First-principles data

compound, space group, case, theory, remark, d_min(P-Pd) [Å], distance between the P atom and the closest Pd site of the perfect lattice [Å], P jump distance [Å]
palladium, Fm-3m, "P_i migration, at the highest saddle for diffusion in three dimensions, P next to 6 Pd", r²SCAN, "run without spin, though r2SCAN would give the crystal moments", 2.06, 1.38, 2.77